1. Sb4Se4BrCl3 [P3m1]: r2SCAN+D3(BJ) lowest optical phonon at the zone centre (negative if imaginary) 36.48 cm⁻¹
2. trigonal Sn2Au2MgSr [#164], same cell size and shape as SrMgAu2Ga2: DFT-HSE06 density of states within about 0.2 eV of the Fermi level 0.303 states/eV per atom
3. tetragonal GaSrN [#129], -2% strain applied along the [100] axis: DFT-PBEsol lowest optical phonon at the zone centre (negative if imaginary) 65.46 cm⁻¹
4. rhombohedral Pd2BaGe [#166]: SevenNet-l3i5 (machine-learned potential) volume 24.4 Å³ per atom
5. trigonal RuTa3N4 [#164]: DFT-PBEsol (remark: without LO-TO splitting) highest zone-center phonon frequency 588 cm⁻¹
6. monoclinic In5N2PSb2 [#8]: HSE03 computed band gap 0.00 eV
7. CsNaCrCl6 [P312], on the lattice of CsNaMoCl6: DFT-r2SCAN lowest optical phonon at the zone centre (negative if imaginary) -396.1 cm⁻¹
8. trigonal Al3InN2As2 [#156], under 10 GPa: DFT-r2SCAN lowest optical phonon at the zone centre (negative if imaginary) 47.39 cm⁻¹